NbMnIr2 (P4/mmm, No. 123) by r2SCAN -> DOS at the Fermi level (SOC included) 0.71 per eV per atom, SOC-corrected cohesive energy 6.12 eV per atom
Sc4RhIr3 (I4/mmm, No. 139) by r2SCAN -> DOS at the Fermi level (SOC included) 0.22 per eV per atom, SOC-corrected cohesive energy 6.16 eV per atom
Sr2RhPt3Sn4 (P-4m2) by r2SCAN -> DOS at the Fermi level (SOC included) 0.56 per eV per atom
ScTiSnN (P-3m1, No. 164) by r2SCAN -> DOS at the Fermi level (SOC included) 0.42 per eV per atom
Y3RhIr2Zn2In (Amm2, No. 38) by r2SCAN -> DOS at the Fermi level (SOC included) 0.59 per eV per atom
Ru4Ir5Zn (P4/mmm, No. 123) by r2SCAN -> DOS at the Fermi level (SOC included) 0.79 per eV per atom, SOC-corrected cohesive energy 5.85 eV per atom
SrZrNbIr2 (I-4m2, No. 119) by r2SCAN -> DOS at the Fermi level (SOC included) 0.54 per eV per atom
Nb3Te4 (C2/m, No. 12) by r2SCAN -> DOS at the Fermi level (SOC included) 0.16 per eV per atom